Simulation summary

Within r2SCAN meta-GGA, the V_Si–C complex in palladium silicide (Pd2Si) (P-62m) (energetically preferred Si site, 6 Pd in the coordination shell of C) (remark: not checked against measurements) is found to have an interstitial C–vacancy binding energy without zero-point correction (positive = attractive) of 0.59 eV and an Eb of interstitial C to the vacancy (with ZPE, Eb > 0 for attraction) of 0.62 eV.